Formula & Space group & System & Method & Remark & Result \\
\hline
a-Ta$_{2}$O$_{5}$ with 4.7 OH/nm² & - & reaction O-Hf(C5H5)(NMe2)2* + H2O → O-Hf(C5H5)(NMe2)(OH)* + HNMe2 (co-reactant's ligand exchange; following O-H* + HfCp(NMe2)3 → O-Hf(C5H5)(NMe2)2* + HNMe2; the grafted Hf is bonded to one O of the surface), cell cross-section 1.27 nm² parallel to the surface & r2SCAN+rVV10 & not checked against measurements; one patch of a glass that a learned potential made; other bonds change too & energy change on going from the separated reactants to the separated products 0.09 eV; E(adsorbed products) − E(separated reactants), before desorption -1.25 eV; desorption energy E$_{des}$ (gaseous product) 1.34 eV \\
wurtzite CdS & P6$_{3}$mc & interstitial titanium atom (Ti$_{\mathrm{i}}$) & DFT-HSE06 & a lower state may be missing; this method missed its lab check on levels & spectral width of the emission at room temperature (e⁻ capture, initial q = +3) 0.40 eV \\
PbNb$_{3}$S$_{6}$ & P6$_{3}$/mcm & r2SCAN-relaxed structure & PBEsol + Boltzmann transport with a constant mean free path & not checked against measurements & transverse orbital magnetoresistance Δρ/ρ at Bλ = 100 T nm (averaged over three axes) 1.1 %; transverse orbital magnetoresistance Δρ/ρ at Bλ = 1000 T nm (averaged over three axes) 32 %; longitudinal orbital MR ratio [ρ(B) − ρ(0)]/ρ(0) at Bℓ = 100 T nm, three-axis mean 0.21 %; longitudinal orbital MR ratio [ρ(B) − ρ(0)]/ρ(0) at Bℓ = 1000 T nm, three-axis mean 1.2 % \\
gas-phase dissociative electron attachment e⁻ + InPhCl2 → InCl2 + Ph⁻ & - & - & B2GP-PLYP-D3(BJ)//ωB97X-D3(BJ) & not checked against measurements & minimum energy thermochemically required for the reaction at 0 K 2.12 eV \\
SrTiO$_{3}$ perovskite & - & (110) film at -3% biaxial strain, space group Imm2, pseudocubic axes a ≤ b, single domain at 0 K and fixed strain & DFT-PBEsol & the same calculation in r2SCAN+rVV10 missed its lab check; functionals disagree on whether it's polar; seems to include a switch that may be irreversible; the cell is polar, so this may be a frozen ferroelectric's response; r2SCAN+rVV10 missed a lab check of how strain shifts anatase's soft mode; omits the quantum motion that keeps real SrTiO3 non-polar & through-thickness polarization induced by a 1 MV/cm field (polarity with the stronger response) 37.72 μC/cm²; volumetric energy storage density (ESD) at 1 MV/cm across the film thickness in the softer bias polarity 4.38 J/cm³ \\
ordered In$_{0.75}$Al$_{0.25}$As & P$\bar{4}$3m & interstitial phosphorus atom (P$_{\mathrm{i}}$), alloy with ordered site occupancies & r2SCAN+rVV10 with HSE06 band edges & a lower state may be missing & E$_{ZPL}$ (hole capture, initial charge 0) 0.72 eV; Franck–Condon relaxation energy on hole trapping by the 0 charge state 0.65 eV \\
the reaction MoBr4* + BH2* → MoBr3* + BH2Br* on Mo(110) & - & - & rev-vdW-DF2 & this method missed its lab check; only an estimate, as no saddle converged; a reactant or product has no intact minimum; further bonds break past the saddle & activation energy E$_{a}$ (reference: reactants adsorbed separately) 0.68 eV \\
La$_{3}$Sn$_{4}$ & Cmcm & r²SCAN geometry, a < b < c setting & r2SCAN + Boltzmann transport with a constant relaxation time & this method missed its lab check on Hall coefficients for a constant mean free path & low-field Hall coefficient R$_{0}$ for H ∥ a at T = 295 K 13.4 ×10⁻¹⁰ m³/C; ordinary low-field Hall coefficient R$_{H}$ for B ∥ b at 295 K (negative for electrons) 16.1 ×10⁻¹⁰ m³/C; ordinary Hall resistivity per unit field ρ$_{H}$/B at 295 K for weak B along c (negative for electron-like conduction) 19.0 ×10⁻¹⁰ m³/C; ordinary Hall coefficient R$_{0}$ in the weak-field limit at 295 K, averaged over directions (negative for electron-like carriers) 16.2 ×10⁻¹⁰ m³/C \\
elementary step cyclo[C(CC)CHCHCCHCH]* + O* -> cyclo[C(CC)CCHCCHCH]* + OH* on the Ru(10$\bar{1}$1) surface & - & - & RPBE//rev-vdW-DF2 & - & activation energy E$_{a}$ (reference: reactants adsorbed separately) 1.92 eV \\
gaseous SiH3(OSiMe3) & - & name: (trimethylsiloxy)silane & binary-encounter-Bethe (BEB) theory on Hartree-Fock orbitals with an ωB97M-V threshold & not checked against measurements & peak electron-impact TICS 17.0 Å²; electron kinetic energy at the ionisation cross-section peak (E$_{peak}$) 73 eV \\
CO2 adsorbed on Rh(211) precovered with 15.0 O per nm² & - & 1.07 nm² cell & rev-vdW-DF2 & the surface itself rearranges; the search may have missed a lower arrangement of the layer & oxygen–carbon bond length in the adsorbate 1.17 Å \\
bare (111) face of copper & - & reaction acetone → C3H5O* + H* (by C-H scission), cell footprint 0.88 nm² & r2SCAN+rVV10 & - & d$_{TS}$(C–H) of the bond cleaved in the reaction 1.69 Å; lower bound on the magnitude of the imaginary vibrational frequency at the transition state 969 cm^-1; zero-point energy of the transition state less that of the separated reactants -0.18 eV \\
TiO$_{2}$:Ca,Ta (rutile, 1 Ca_Ti + 2 Ta_Ti in 16 f.u.) & - & lowest-energy arrangement identified, unstressed, P1, a ≤ b in the ideal rutile setting, single-domain constant-strain response at 0 K & DFT-PBEsol & the same calculation in r2SCAN+rVV10 missed its lab check; the rutile cell can't hold a distortion that may lower it; functionals disagree on how polar it is; the cell is polar, so this may be a frozen ferroelectric's response; undoped rutile TiO2 comes out much too soft & min. principal dielectric constant (static) 125; intermediate principal static relative permittivity 152; maximum static dielectric eigenvalue ε$_{max}$ 308 \\
wurtzite GaN & P6$_{3}$mc & aluminum–vacancy defect pair (Al$_{\mathrm{Ga}}$–V$_{\mathrm{Ga}}$), charge -2, spin 1/2, about C1 symmetry, nucleus: Ga with 4 N at 1.92 to 1.97 Å, 1.92 Å from the atom with the most spin & DD-PBE0 on HSE06 geometries & - & ⁶⁹Ga quadrupole coupling constant 14.1 MHz; Voronoi spin population of the atom -0.004 electrons \\
amorphous InGaZnO4 (cooled at 3 K/ps) & - & O atom (bonded to 1 In, 2 Ga and 1 Zn at 1.84 to 2.39 Å), defect-free, quenched sample 1 & HSE06 on r2SCAN geometries & such values missed their lab check; a learned potential made the glass & oxygen-17 quadrupolar coupling C_Q 3.23 MHz \\
*CHCHCO + *O → *CCHCO + *OH on Co(0001) & - & - & optB88-vdW//rev-vdW-DF2 & the same calculation in rev-vdW-DF2 missed its lab check & activation energy E$_{a}$ (reference: reactants adsorbed separately) 1.29 eV \\
hydroxylated monoclinic ZrO$_{2}$ ($\bar{1}$11) facet with 4.5 μ-OH groups per nm² & - & Cl atom (in Cl3Hf; bonded to Hf, and to Zr of the surface) of the adsorbed product of the step O-H* + HfCl4 → O-HfCl3* + HCl, adsorbed at a surface density of 0.75 × 10¹⁴ per cm² & r2SCAN on r2SCAN+rVV10 geometries & the product may have lower forms & ground-state Bader charge of Cl -0.72 e; final-state Bader charge of Cl, including the core-hole charge 0.03 e; Bader electron gain ΔN of the adsorbate in response to core ionization (overestimates the transferred charge) 0.22 \\
an O vacancy with added H near the interface of amorphous HfO2 on amorphous InGaZnO4 & - & 0.0 Å into the amorphous HfO2 from interface 1 & TASK & one site in one model; shallow levels aren't counted; the passivant doesn't stay bonded at the defect; includes a wider rearrangement of the stack; its depth differs with its charge & equilibrium charge state for E$_{F}$ = E$_{VBM}$ of a-InGaZnO$_{4}$ 3 e; stable charge state at the CBM of amorphous InGaZnO$_{4}$ 1 e \\
amorphous Si2N2O with 1.7 NH2, 3.4 OH and 3.4 NH per nm² & - & reaction N-H* + SiHCl3 → N-SiHCl2* + HCl, 1.18 nm² cell & rev-vdW-DF2//r2SCAN+rVV10 & r2SCAN+rVV10 missed its lab check on barriers; its edge-sharing tetrahedra may be unusually reactive; one patch of a glass that a learned potential made; the slab has a lower form & transition-state level, with the zero of energy at the separated reactants 0.04 eV \\
quartz (SiO$_{2}$) & P3$_{2}$21 & carbon–phosphorus defect pair (C$_{\mathrm{O}}$–P$_{\mathrm{Si}}$), charge 0, spin 1/2, about C1 symmetry, nucleus: Si with 3 O at 1.62 to 1.63 Å and 1 C at 1.77 Å, 1.77 Å from the atom with the most spin & DFT-HSE06 & the isotropic part lacks core polarization & Fermi-contact hyperfine coupling a for silicon-29 46.5 MHz; A$_{dip}$(²⁹Si) (A∥ = A$_{iso}$ + 2A_dip) -2.12 MHz \\
thermal ALD of TiAl on Al-terminated γ-TiAl(110) from Ti(CH3)Cl3, then Al(C2H5)3 & - & doses: 10 Pa for 2 s then 100 Pa for 10 s, with 5 s purges & a mean-field microkinetic model on optB88-vdW//rev-vdW-DF2 (worse than guessing on published processes) & this model missed its lab check; growth from the precursor alone may be false; the model has no sink for the precursor's carbon, so any that stays limits growth; saturation is unsure, as dense layers rebuild the surface; growth, off the film's composition, with solid C favoured; the co-reactant alone keeps depositing its own metal; the precursor alone deposits more if its residues can form a compound & net Al growth per cycle at 400 °C 9.8 atoms/nm²; net Ti growth per cycle at 400 °C 2.0 atoms/nm² \\
gas-phase reaction WOF2 → WF2 + O & - & - & a collision-limit estimate on ωB97M-V//PBE0-D3(BJ) with Lindemann falloff & not checked against measurements; unsure, as CCSD(T) disagrees; spin-orbit coupling is treated only roughly; a ground state's spin is unsure & log k upper limit (base 10, k in s⁻¹) at 300 °C and 100 Pa N$_{2}$ -49.8 \\
wurtzite ZnO & - & magnesium–vacancy defect pair (Mg$_{\mathrm{Zn}}$–V$_{\mathrm{Zn}}$), charge -1, spin 1/2, about Cs symmetry, nucleus: O with 4 Zn at 1.96 to 1.99 Å, 3.01 Å from the atom with the most spin, mean of 2 alike & DFT-HSE06 & - & ¹⁷O A$_{iso}$ -4.23 MHz; anisotropic ¹⁷O hyperfine coupling constant b (A∥ = a + 2b) -5.69 MHz; ¹⁷O nuclear quadrupole coupling e²Qq/h -0.53 MHz; EFG asymmetry parameter η 0.31; Voronoi spin population of the atom 0.030 electrons; spin-up minus spin-down s occupation in the atom's PAW sphere 0.001 electrons \\
gaseous AsFBr2 & - & name: dibromofluoroarsine & ωB97X-D3(BJ) & - & charge on the As atom from Hirshfeld population analysis (HPA) 0.39 e; charge on the F atom from Hirshfeld population analysis (HPA) -0.19 e; Hirshfeld charge on each Br atom -0.10 e \\